According to r²SCAN+rVV10, one Ar atom in glassy Zr2Al2O7 (at one cell's bottleneck, in a ring of 1 Al, 4 Zr and 5 O atoms, centred 1.73 Å from the nearest atom of the undisturbed glass, closest contact Ar to O 2.38 Å, at the transition state) (remark: a learned potential made the glass; bonds of the glass change; a lower path may be missing) has a Bader effective charge of argon of -0.03 e, a maximum displacement d_max of any glass atom of 1.06 Å, a distortion energy of the glass matrix of 3.11 eV and a residual strain energy after gas removal of 0.16 eV.
According to r²SCAN+rVV10, one Ar atom in glassy TiSi2O6 (static structure, most stable location in one simulation box, center-to-nearest-atom distance in undisturbed glass: 3.07 Å, shortest contact: Ar···O 3.14 Å) (remark: a learned potential made the glass) has a Bader effective charge of argon of 0.00 e, a maximum displacement d_max of any glass atom of 0.06 Å and a distortion energy of the glass matrix of 0.01 eV.
According to DFT-r2SCAN, an Ar interstitial in IrSi (Pnma) (most stable site, Ar next to 4 Ir and 5 Si, host Si/Ir displaced off the lattice sites) has a q_Bader(Ar) of -0.07 e and a volume of the Ar atom's Bader basin of 16.0 Å^3.
According to r²SCAN+rVV10, one Ar atom in glassy La2Si2O7 (static structure, most stable location in one simulation box, center-to-nearest-atom distance in undisturbed glass: 2.22 Å, shortest contact: Ar···O 2.84 Å) (remark: a learned potential made the glass; bonds of the glass change) has a Bader effective charge of argon of -0.01 e, a maximum displacement d_max of any glass atom of 1.33 Å, a distortion energy of the glass matrix of 0.40 eV and a residual strain energy after gas removal of 0.28 eV.
At the r²SCAN+rVV10 level, one Ar atom in amorphous Ta3N5 (at one cell's lowest site, centred 0.55 Å from the nearest atom of the undisturbed glass, closest contact Ar to N 2.60 Å, at rest) (remark: a learned potential made the glass; bonds of the glass change; counted from a lower form of the glass) shows a Bader effective charge of argon of -0.04 e, a maximum displacement d_max of any glass atom of 2.74 Å and a distortion energy of the glass matrix of 0.31 eV.